First-principles data

PBEsol+DMFT predicts that the (11-20) surface plane of VFeSb (P63/mmc) (4.3 Å film) has a largest lasting moment of a d shell in the paramagnet of 1.412 μB, a largest instantaneous moment of a d shell of 2.173 μB and a mass enhancement of the quasiparticles of 2.564. PBEsol+DMFT gives neutral Cr_Ta in Ta2CrPd9 (P4/mmm) (24-atom cell) a largest lasting moment of a d shell in the paramagnet of 4.322 μB and a largest instantaneous moment of a d shell of 4.413 μB. PBEsol+DMFT predicts that PtNb2S4Se2 (C2/m) has a largest lasting moment of a d shell in the paramagnet of 0.056 μB, a largest instantaneous moment of a d shell of 1.656 μB and a mass enhancement of the quasiparticles of 1.043. PBEsol+DMFT predicts that the (110) surface plane of FeSi (Pm-3m) (5.8 Å film) has a largest lasting moment of a d shell in the paramagnet of 0.383 μB, a largest instantaneous moment of a d shell of 1.721 μB and a mass enhancement of the quasiparticles of 1.478. PBEsol+DMFT gives Rb4Fe2S5 (P-1) (remark: not the ground state) a largest lasting moment of a d shell in the paramagnet of 2.909 μB and a largest instantaneous moment of a d shell of 3.092 μB. PBEsol+DMFT predicts that the (100) surface of FeGe2 (I4/mcm) (8.7 Å film) has a largest lasting moment of a d shell in the paramagnet of 1.069 μB, a largest instantaneous moment of a d shell of 1.977 μB and a mass enhancement of the quasiparticles of 2.454. PBEsol+DMFT predicts that the (110) surface plane of MoFe2Pt3 (P4/mmm) (5.7 Å film) has a largest lasting moment of a d shell in the paramagnet of 2.868 μB and a largest instantaneous moment of a d shell of 2.998 μB. PBEsol+DMFT predicts that Fe5Ga (C2/m) has a largest lasting moment of a d shell in the paramagnet of 2.227 μB and a largest instantaneous moment of a d shell of 2.564 μB. PBEsol+DMFT gives CaCu2AsP (P3m1) a largest lasting moment of a d shell in the paramagnet of 0.012 μB, a largest instantaneous moment of a d shell of 0.406 μB and a mass enhancement of the quasiparticles of 1.002. PBEsol+DMFT gives In_Al (site 2 of 2) in VFe4Al3 (P4/mmm) (1 in 12) a largest lasting moment of a d shell in the paramagnet of 0.693 μB and a largest instantaneous moment of a d shell of 1.797 μB. PBEsol+DMFT predicts that FeGa (R-3m) has a largest lasting moment of a d shell in the paramagnet of 1.430 μB and a largest instantaneous moment of a d shell of 2.127 μB. PBEsol+DMFT gives MgNi2 (Fd-3m) a largest lasting moment of a d shell in the paramagnet of 0.124 μB and a largest instantaneous moment of a d shell of 0.963 μB. PBEsol+DMFT gives RuB (P-6m2) a largest lasting moment of a d shell in the paramagnet of 0.078 μB and a largest instantaneous moment of a d shell of 1.507 μB. PBEsol+DMFT predicts that O substituting for N (site 2 of 4) in Ti4Hf3C3N4 (I4mm) (25% O) has a largest lasting moment of a d shell in the paramagnet of 0.130 μB and a largest instantaneous moment of a d shell of 1.503 μB. PBEsol+DMFT gives MnFeCu4Ga6 (I4/mmm) a largest lasting moment of a d shell in the paramagnet of 0.927 μB, a largest instantaneous moment of a d shell of 2.102 μB and a mass enhancement of the quasiparticles of 1.565. PBEsol+DMFT predicts that V substituting for Cd (site 1 of 3) in MgCd5Te6 (R3) (1 in 10) has a largest lasting moment of a d shell in the paramagnet of 2.961 μB and a largest instantaneous moment of a d shell of 3.076 μB.